Calculated properties

Formula  Space group  Theory  Result
La2RuP (lanthanum ruthenium phosphide)  Amm2  BEEF-vdW  mean density of states in a window of roughly ±0.2 eV centred on EF 0.804 states/eV per atom; average Fermi velocity 2.631 10⁵ m/s
BaGaGe (barium gallium germanide)  P-6m2  r²SCAN  mean density of states in a window of roughly ±0.2 eV centred on EF 0.424 states/eV per atom; average Fermi velocity 5.861 10⁵ m/s; polarization-averaged intraband plasma energy 3.843 eV; bare in-plane plasma frequency ωp,ab 4.405 eV; bare c-axis plasma frequency ωp,c 2.345 eV; direction-averaged ρλ 21.04 10⁻¹⁶ Ω m²